[HISS] NiWSe4 (space group P2/c): theoretical band-gap energy = 0.00 eV
[GW (G0W0@PBEsol)] tetragonal HfO3Sr (space group I4/mcm, no. 140): theoretical band-gap energy = 5.90 eV [measured: HfO3Sr (cubic perovskite, Pm-3m): band gap = 6.1 eV]
[r²SCAN-L] cubic BaNbO3: theoretical band-gap energy = 0.00 eV
[PBEsol+D3(BJ)] In3NaP2Se2 (space group P-4m2, no. 115): theoretical band-gap energy = 0.81 eV
[DFT (PBEsol)] Mo7Ta2W3 (space group Immm, no. 71): theoretical band-gap energy = 0.00 eV
[HSE06 hybrid DFT] MgCd2STe2 (space group C2) (remark: doubtful): theoretical band-gap energy = 1.17 eV
[TASK] Be2ZnCdSe4 (space group Pm): theoretical band-gap energy = 3.21 eV
[HSE06 hybrid DFT] C5Mo2Si3 (space group R3m, no. 160), -0.5% [0001] uniaxial strain: theoretical band-gap energy = 0.00 eV
[DFT (PBEsol)] WC-type ZrS (space group P-6m2), +2% biaxial strain in the (10-10) plane: theoretical band-gap energy = 0.00 eV [measured: unstrained ZrS (NaCl type, Fm-3m): band gap = 0 eV (a metal, no gap)]
[HSE06 hybrid DFT] AgAlCu (space group P-6m2, no. 187): theoretical band-gap energy = 0.00 eV
[r2SCAN meta-GGA] RuCuAl2 (space group Cmmm): theoretical band-gap energy = 0.00 eV
[HSE06 hybrid DFT] La4Na2OS11Ta2 (space group P1, no. 1): theoretical band-gap energy = 2.25 eV